First-principles data

N₂TiZr₂ (space group C2/m) / PET-MAD-S 1.6 (machine-learned potential) / incompressibility: 182 GPa
Co₇Cu (space group R3̄m) / DFT (PBEsol) / incompressibility: 230 GPa
CaCo₄In₆ (space group I4̄2m) / SevenNet-0 (machine-learned potential) / incompressibility: 61 GPa
BaZnS2 (space group P42/m) / r2SCAN meta-GGA / incompressibility: 30 GPa
thallium(III) chloride (space group C2/m) / PET-OMat-S+D3(BJ) (machine-learned potential) / incompressibility: 13 GPa
Al₄MgY (space group Immm) / PET-OMAD-S (machine-learned potential) / incompressibility: 62 GPa
LiLuSSe (space group P1) / DFT (PBEsol) / incompressibility: 51 GPa
HfVW2O10 (space group Cm) / PET-OMat-S (machine-learned potential) / incompressibility: 171 GPa
AgLi₂NaRb₄Te₄ (space group I4̄2m) / r2SCAN meta-GGA / incompressibility: 20 GPa
ordered Hf₀.₇₅Ti₀.₂₅Se₂ (space group P1) / SevenNet-l3i5+D3(BJ) (machine-learned potential) / incompressibility: 67 GPa
LuSc5IrO12 (space group P1) / MACE-MPA-0+D3(BJ) (machine-learned potential) / incompressibility: 163 GPa
Sr₄Te₃ (space group R3̄m) / DFT (PBEsol) / incompressibility: 27 GPa
Zr3TaW8 (space group P3m1) / r2SCAN meta-GGA / incompressibility: 232 GPa
Al₅Ru₆Ti (space group Cmmm) / DFT (PBEsol) / incompressibility: 223 GPa
MoW2O8 (space group Amm2) / DFT (PBEsol) / incompressibility: 269 GPa
cobalt phosphosulfide (space group Pmn2₁) / PET-OMat-S (machine-learned potential) / incompressibility: 145 GPa